Compound	System	Theory	Remark	Result
Sn at the Σ17 (530)[001] STGB in bcc Mo	substitutional at a Mo site 3.0 Å from the GB plane, one solute per 0.87 nm²	DFT-r2SCAN	this method missed its lab check	segregation energy from a substitutional site in bulk Mo (negative if bound) -0.60 eV
F at the Mo(110)/TiN(001) coincidence interface	solute coverage 1 atom per 0.84 nm², 12:10 coincidence cell, 26.2° rotation, TiN strained -1.9% and -4.1%	DFT-r2SCAN	not checked against measurements; an idealized interface, with no sites tried inside the TiN	segregation energy from a substitutional site in bulk Mo (negative if bound) (most stable site) -3.24 eV